{"formula": "Cu (111) (Fm-3m)/Rb2O (111) (Fm-3m)", "xc": "r2SCAN+rVV10 with HSE06 band edges", "remark": "this method failed a lab check: a barrier's change between two metals on one substrate", "n-type SBH [eV]": 2.03, "p-type SBH [eV]": 0.721}
{"formula": "monoclinic VAs2", "sg": "C2/m", "xc": "DFT (r2SCAN)", "ΔHf [eV per atom]": -0.44}
{"formula": "film of InGaAs2 (100) (P-4m2) [zincblende (110)] on LaCuOSe (102) (P4/nmm)", "xc": "r2SCAN+rVV10", "interfacial work of separation [J/m²]": 0.801, "shortest interatomic distance across the interface [Å]": 2.23, "interfacial dipole [eV]": 0.936}
{"formula": "Pm-3m PdCu3(110) on Pmc21 ScAlN2(100) [wurtzite (11-20)], fit 4", "xc": "r2SCAN+rVV10", "remark": "this method failed a lab check: work of separation", "interfacial work of separation [J/m²]": 2.14}
{"formula": "film of Al (100) (Fm-3m) on AlAs (100) (F-43m), lattice match 2", "xc": "r2SCAN+rVV10", "remark": "this method failed a lab check: work of separation", "interfacial work of separation [J/m²]": 1.29}
{"formula": "K0.5Na0.5TaO3/KNbO3 on K0.5Na0.5TaO3(001)", "xc": "a dielectric-dependent hybrid + spin-orbit coupling", "ΔEv (K0.5Na0.5TaO3 relative to KNbO3) [eV]": -0.188, "calculated energy gap of K0.5Na0.5TaO3 [eV]": 3.95, "calculated energy gap of KNbO3 [eV]": 2.96}
{"formula": "film of SrSe (100) (Fm-3m) on YOF (0001) (R-3m)", "xc": "r2SCAN+rVV10", "interfacial work of separation [J/m²]": 0.415, "shortest interatomic distance across the interface [Å]": 2.52, "interfacial dipole [eV]": 0.191}
{"formula": "Rh (111)/HfO2 (210) (polar orthorhombic hafnia type)", "xc": "r2SCAN+rVV10", "film–substrate separation [Å]": 1.86}